Simulation summary

At the WC level, Co2Pd (space group P4/mmm) (in the unit cell of Co2Cu) shows a DOS within ~0.2 eV of EF of 1.499 states/eV per atom, a mean magnitude of the group velocity on the Fermi surface of 2.665 10⁵ m/s, a spin polarisation in the vicinity of the Fermi level of -78.25 % and a maximum site-projected spin moment of 1.794 Bohr magnetons.